Simulation summary

Calculations on Pd_Rh in delafossite CuRhO2 (substituted fraction x = 1/7) with GGA-PBEsol (remark: doubtful: the moment doesn't fit the electron count, so bands are partly filled on this k-mesh) yield a net spin magnetization integrated over the cell of 0.554 μ_B and a maximum local spin moment of 0.285 μ_B.
Calculations on a neutral Sn vacancy in SnO2 (space group I-42d) (24-atom cell) with GGA-PBE yield a net spin magnetization integrated over the cell of 3.999 μ_B and a maximum local spin moment of 0.810 μ_B.
Calculations on Hf_In (site 2 of 3) in In3GaAlSb5 (space group No. 160) (substituted fraction x = 1/12) with LDA (remark: doubtful: the moment doesn't fit the electron count, so bands are partly filled on this k-mesh) yield a net spin magnetization integrated over the cell of 0.607 μ_B and a maximum local spin moment of 0.227 μ_B.
Calculations on As_Te in NaCl-type SrTe (substituted fraction x = 1/16) with GGA-PBE (remark: doubtful) yield a net spin magnetization integrated over the cell of 0.250 μ_B and a maximum local spin moment of 0.129 μ_B.
Calculations on S_Cl in NaCl (substituted fraction x = 1/16) with GGA-PBE yield a net spin magnetization integrated over the cell of 0.998 μ_B and a maximum local spin moment of 0.478 μ_B.
Calculations on Zn_Al (site 1 of 3) in HAl5O8 (space group No. 186) (substituted fraction x = 1/10) with r²SCAN yield a net spin magnetization integrated over the cell of 1 μ_B and a maximum local spin moment of 0.227 μ_B.
With r²SCAN, we obtain for V_Mg^0 (site 2 of 2) in CdMg2ZnO4 (space group No. 6) (32-atom supercell) a net spin magnetization integrated over the cell of 2 μ_B and a maximum local spin moment of 0.417 μ_B.
Calculations on Cd_In in InGa2AsSb2 (space group No. 119) (substituted fraction x = 1/5) with r²SCAN (remark: doubtful) yield a net spin magnetization integrated over the cell of 0.248 μ_B and a maximum local spin moment of 0.015 μ_B.
Calculations on Mn_Ni^0 (site 1 of 2) in MnNi3F8 (space group No. 10) (24-atom supercell) with GGA-PBEsol yield a net spin magnetization integrated over the cell of 3.003 μ_B and a maximum local spin moment of 4.426 μ_B.
With GGA-PBEsol, we obtain for Sb_Si in LuScSi2O7 (space group No. 5) (substituted fraction x = 1/8) a net spin magnetization integrated over the cell of 1 μ_B and a maximum local spin moment of 0.203 μ_B.
With WC, we obtain for Cl_Te (site 2 of 2) in K9Te3H2F (space group No. 164) (substituted fraction x = 1/6) a net spin magnetization integrated over the cell of 1 μ_B and a maximum local spin moment of 0.196 μ_B.
With r²SCAN, we obtain for Li_Zn (site 3 of 3) in ordered Mg0.4Zn0.6O (space group No. 8) (substituted fraction x = 1/9) (remark: doubtful) a net spin magnetization integrated over the cell of 0.256 μ_B and a maximum local spin moment of 0.032 μ_B.